Calculated properties

HSE06 hybrid DFT gives polar orthorhombic (Pca21) Hf0.75Zr0.25O2 with Y on 12.5% of the cation sites and compensating vacancies on 3.12% of the O sites (stress-free, one quasi-random Hf21Zr7Y4O62 cell, single domain, axis 1 the long one and 3 along the polarization as counted from fluorite) (remark: not checked against measurements) a piezoelectric constant e33 of -0.53 C/m², a piezoelectric constant e31 of -0.36 C/m², a piezoelectric constant e32 of -0.96 C/m², a piezoelectric constant e15 of 0.12 C/m² and a piezoelectric constant e24 of 0.61 C/m². DFT-LDA gives Pca2₁ ZrO2 with Ge on 3.12% and Sn on 3.12% of the cation sites (stress-free, one Zr30GeSnO64 SQS, monodomain, 1 = long axis, 3 = polarization direction with fluorite as the nonpolar reference) (remark: not checked against measurements) a piezoelectric constant e33 of -1.98 C/m², a piezoelectric constant e31 of -1.72 C/m², a piezoelectric constant e32 of -1.92 C/m², a piezoelectric constant e15 of -0.25 C/m² and a piezoelectric constant e24 of 0.82 C/m². DFT-LDA predicts that magnesium-doped wurtzite ZnS (16.7% of cation sites) (stress-free, Zn40Mg8S48 SQS supercell, one configuration, monodomain) (remark: not checked against measurements) has a piezoelectric constant e33 of 0.29 C/m², a piezoelectric constant e31 of -0.20 C/m², a piezoelectric constant e15 of -0.14 C/m² and a piezoelectric constant e31,f of a clamped film of -0.30 C/m². r2SCAN meta-GGA gives Pca2₁ HfO2 with Al on 6.25% and W on 3.12% of the cation sites (stress-free, one Hf29Al2WO64 SQS, monodomain, 1 = long axis, 3 = polarization direction with fluorite as the nonpolar reference) (remark: not checked against measurements) a piezoelectric constant e33 of -2.15 C/m², a piezoelectric constant e31 of -3.82 C/m², a piezoelectric constant e32 of -2.25 C/m², a piezoelectric constant e15 of -0.68 C/m² and a piezoelectric constant e24 of 0.59 C/m². r2SCAN meta-GGA predicts that wurtzite GaN with 16.7% Ca and 16.7% Zr on the cation sublattice ((0001) thin film under 0% biaxial strain, one quasirandom Ga32Ca8Zr8N48 supercell, monodomain state) (remark: not checked against measurements) has a piezoelectric constant e33 of 1.37 C/m², a piezoelectric constant e31 of -0.59 C/m², a piezoelectric constant e15 of -0.28 C/m² and a piezoelectric constant e31,f of a clamped film of -1.28 C/m². DFT-LDA predicts that wurtzite Al0.67Sc0.33N with As on 8.33% of the anion sites (stress-free, one quasi-random Al32Sc16N44As4 cell, single domain) (remark: not checked against measurements) has a piezoelectric constant e33 of 1.89 C/m², a piezoelectric constant e31 of -0.60 C/m², a piezoelectric constant e15 of -0.27 C/m² and a piezoelectric constant e31,f of a clamped film of -1.54 C/m². DFT (PBEsol) gives V- and N-doped o-ZrO2 (Pca2₁), V on 3.12% of cation sites and N on 1.56% of anion sites (stress-free, one Zr31VO63N SQS, monodomain, 1 = long axis, 3 = polarization direction with fluorite as the nonpolar reference) (remark: not checked against measurements; functionals disagree widely) a piezoelectric constant e33 of -1.68 C/m². HSE06 hybrid DFT predicts that Pca2₁ Hf0.5Zr0.5O2 with Ge on 6.25% and Ce on 6.25% of the cation sites (stress-free, one Hf14Zr14Ge2Ce2O64 SQS, monodomain, 1 = long axis, 3 = polarization direction with fluorite as the nonpolar reference) (remark: not checked against measurements) has a piezoelectric constant e33 of -1.76 C/m², a piezoelectric constant e31 of -2.42 C/m², a piezoelectric constant e32 of -1.71 C/m², a piezoelectric constant e15 of -0.59 C/m² and a piezoelectric constant e24 of 0.97 C/m². DFT (PBEsol) predicts that Pca2₁ Hf0.25Zr0.75O2 with 12.5% Ga on cation sites, compensated by vacancies on 3.12% of O sites (stress-free, one Zr21Hf7Ga4O62 SQS, monodomain, 1 = long axis, 3 = polarization direction with fluorite as the nonpolar reference) (remark: not checked against measurements; the polar phase is strongly distorted) has a piezoelectric constant e33 of -1.46 C/m², a piezoelectric constant e31 of -0.92 C/m², a piezoelectric constant e32 of -1.92 C/m², a piezoelectric constant e15 of -0.07 C/m² and a piezoelectric constant e24 of 0.89 C/m². DFT-LDA gives anion-substituted WZ GaN ([P] = 2.08% of anions) (monodomain state, Ga48PN47 cell at its equilibrium lattice parameters) (remark: not checked against measurements) a piezoelectric constant e33 of 0.77 C/m², a piezoelectric constant e31 of -0.44 C/m², a piezoelectric constant e15 of -0.31 C/m² and a piezoelectric constant e31,f of a clamped film of -0.63 C/m². DFT (PBEsol) predicts that Pca2₁ HfO2 with Ba on 6.25% and W on 6.25% of the cation sites (stress-free, one Hf28Ba2W2O64 SQS, monodomain, 1 = long axis, 3 = polarization direction with fluorite as the nonpolar reference) (remark: not checked against measurements) has a piezoelectric constant e33 of -1.72 C/m², a piezoelectric constant e31 of -2.50 C/m², a piezoelectric constant e32 of -1.49 C/m², a piezoelectric constant e15 of -0.28 C/m² and a piezoelectric constant e24 of 0.65 C/m². r2SCAN meta-GGA predicts that polar orthorhombic (Pca21) HfO2 with Ca on 3.12% of the cation sites and W on 3.12% of the cation sites (stress-free, one quasi-random Hf30CaWO64 cell, single domain, axis 1 the long one and 3 along the polarization as counted from fluorite) (remark: not checked against measurements) has a piezoelectric constant e33 of -1.37 C/m², a piezoelectric constant e31 of -2.29 C/m², a piezoelectric constant e32 of -1.56 C/m², a piezoelectric constant e15 of -0.35 C/m² and a piezoelectric constant e24 of 0.63 C/m².